DFT results

Pd2AcBaP2 in P-3m1 by r2SCAN meta-GGA -> mean Bader basin volume (Ba) 26.0 Å³, mean Bader basin volume (Ac) 23.8 Å³, mean Bader basin volume (Pd) 22.2 Å³, mean Bader basin volume (P) 24.0 Å³
ZnMg2CaF8 in Cmmm by r2SCAN meta-GGA -> mean Bader basin volume (Ca) 11.2 Å³, mean Bader basin volume (Mg) 4.6 Å³, mean Bader basin volume (Zn) 8.6 Å³, mean Bader basin volume (F) 14.7 Å³
TlRu(HF2)F4 in P1 by r2SCAN meta-GGA -> mean Bader basin volume (Tl) 30.8 Å³, mean Bader basin volume (Ru) 10.6 Å³, mean Bader basin volume (H) 0.8 Å³, mean Bader basin volume (F) 15.0 Å³
Pd3La2Si5 in Ibam by r2SCAN meta-GGA -> mean Bader basin volume (La) 20.6 Å³, mean Bader basin volume (Pd) 19.7 Å³, mean Bader basin volume (Si) 16.2 Å³
Ni2MgLa in P63/mmc by r2SCAN meta-GGA -> mean Bader basin volume (La) 24.3 Å³, mean Bader basin volume (Mg) 7.4 Å³, mean Bader basin volume (Ni) 23.2 Å³
LiWSbO6 in Pbcn by r2SCAN meta-GGA -> mean Bader basin volume (Li) 3.2 Å³, mean Bader basin volume (W) 9.4 Å³, mean Bader basin volume (Sb) 8.9 Å³, mean Bader basin volume (O) 13.4 Å³
CaIrSi3 in I4mm by r2SCAN meta-GGA -> mean Bader basin volume (Ca) 12.9 Å³, mean Bader basin volume (Ir) 27.4 Å³, mean Bader basin volume (Si) 15.4 Å³
SrPtSn in P-62m by r2SCAN meta-GGA -> mean Bader basin volume (Sr) 17.9 Å³, mean Bader basin volume (Pt) 29.3 Å³, mean Bader basin volume (Sn) 25.2 Å³
Zn6VO16P3 in P1 by r2SCAN meta-GGA -> mean Bader basin volume (Zn) 10.8 Å³, mean Bader basin volume (V) 7.5 Å³, mean Bader basin volume (P) 2.8 Å³, mean Bader basin volume (O) 16.0 Å³
Ba2SeO5 in I4mm by r2SCAN meta-GGA -> mean Bader basin volume (Ba) 24.5 Å³, mean Bader basin volume (Se) 8.0 Å³, mean Bader basin volume (O) 15.3 Å³
C14H18N2O in P-1 by r2SCAN+rVV10 -> mean Bader basin volume (C) 9.1 Å³, mean Bader basin volume (H) 6.6 Å³, mean Bader basin volume (O) 17.2 Å³, mean Bader basin volume (N) 12.6 Å³
GaMnFe2 in I4/mmm by r2SCAN meta-GGA -> mean Bader basin volume (Fe) 12.8 Å³, mean Bader basin volume (Mn) 12.1 Å³, mean Bader basin volume (Ga) 14.7 Å³
InAgHf2 in P4/mmm by r2SCAN meta-GGA -> mean Bader basin volume (Hf) 17.5 Å³, mean Bader basin volume (Ag) 22.1 Å³, mean Bader basin volume (In) 24.0 Å³
BiPd2Sr in R-3m by r2SCAN+rVV10 -> mean Bader basin volume (Sr) 19.9 Å³, mean Bader basin volume (Pd) 23.9 Å³, mean Bader basin volume (Bi) 30.1 Å³
Mg3Co2P2 in Cmcm by r2SCAN meta-GGA -> mean Bader basin volume (Mg) 5.9 Å³, mean Bader basin volume (Co) 17.8 Å³, mean Bader basin volume (P) 23.9 Å³
CaFeTiP3O12 in R3c by r2SCAN+U -> mean Bader basin volume (Ca) 13.2 Å³, mean Bader basin volume (Fe) 7.3 Å³, mean Bader basin volume (Ti) 6.9 Å³, mean Bader basin volume (P) 2.8 Å³, mean Bader basin volume (O) 16.0 Å³
SrBaSeF2 in P4mm by r2SCAN+rVV10 -> mean Bader basin volume (Ba) 26.9 Å³, mean Bader basin volume (Sr) 18.9 Å³, mean Bader basin volume (Se) 46.2 Å³, mean Bader basin volume (F) 16.8 Å³
SnLaGe2 in P4/mmm by r2SCAN meta-GGA -> mean Bader basin volume (La) 21.4 Å³, mean Bader basin volume (Sn) 25.9 Å³, mean Bader basin volume (Ge) 23.9 Å³
Fe3Cr4Zr2C3 in C2/c by r2SCAN meta-GGA -> mean Bader basin volume (Zr) 12.9 Å³, mean Bader basin volume (Cr) 10.1 Å³, mean Bader basin volume (Fe) 15.3 Å³, mean Bader basin volume (C) 10.3 Å³
Gd2Co7B3 in P6/mmm by r2SCAN meta-GGA -> mean Bader basin volume (Gd) 15.3 Å³, mean Bader basin volume (Co) 12.0 Å³, mean Bader basin volume (B) 8.4 Å³
Ga2Pt3Y in P63/mmc by r2SCAN meta-GGA -> mean Bader basin volume (Y) 14.0 Å³, mean Bader basin volume (Pt) 21.2 Å³, mean Bader basin volume (Ga) 12.6 Å³
NbSr2N3 in Cmc21 by r2SCAN meta-GGA -> mean Bader basin volume (Sr) 19.2 Å³, mean Bader basin volume (Nb) 12.6 Å³, mean Bader basin volume (N) 20.6 Å³
Ta2Ti2Pb4O13 in Imm2 by r2SCAN meta-GGA -> mean Bader basin volume (Pb) 21.1 Å³, mean Bader basin volume (Ti) 6.9 Å³, mean Bader basin volume (Ta) 8.9 Å³, mean Bader basin volume (O) 13.1 Å³
AlBa2Si in P21/m by r2SCAN meta-GGA -> mean Bader basin volume (Ba) 32.9 Å³, mean Bader basin volume (Al) 31.0 Å³, mean Bader basin volume (Si) 42.5 Å³